DFT results

4H-SiC (P63mc), interstitial Ta, 4H polytype, charge +3 by r2SCAN (remark: such values missed their lab check) -> initial-state chemical shift of the carbon 1s binding energy for one atom 1.9 Å from the centre of the defect, referenced to the perfect lattice 2.07 eV, initial-state C 1s core-level shift (CLS) in binding energy vs. pristine bulk, mean over 2 atoms 2.2 Å from the defect centre 2.30 eV, initial-state C 1s core-level shift (CLS) in binding energy vs. pristine bulk, mean over 2 atoms 2.3 Å from the defect centre 2.21 eV, initial-state chemical shift of the carbon 1s binding energy for one atom 2.6 Å from the centre of the defect, referenced to the perfect lattice 1.86 eV, initial-state chemical shift of the carbon 1s binding energy for one atom 3.6 Å from the centre of the defect, referenced to the perfect lattice 1.19 eV
C (Fd-3m), Mg on C's site next to interstitial H, charge -1 by r2SCAN (remark: such values missed their lab check) -> initial-state chemical shift of the carbon 1s binding energy for one atom 1.7 Å from the centre of the defect, referenced to the perfect lattice -3.72 eV, initial-state chemical shift of the carbon 1s binding energy for one atom 1.8 Å from the centre of the defect, referenced to the perfect lattice -1.77 eV, initial-state C 1s core-level shift (CLS) in binding energy vs. pristine bulk, mean over 2 atoms 1.9 Å from the defect centre -3.96 eV, initial-state chemical shift of the carbon 1s binding energy for one atom 2.5 Å from the centre of the defect, referenced to the perfect lattice -0.46 eV, initial-state C 1s binding-energy shift from the perfect crystal (mean over 2 atoms 2.6 Å from the defect's centre, the 4th highest in value of 4 sorts there) -1.06 eV, ΔEB(C 1s) relative to the perfect crystal (initial state, mean of 2 atoms 2.6 Å from the defect centre, 3rd highest value among 4 kinds of site there) -0.80 eV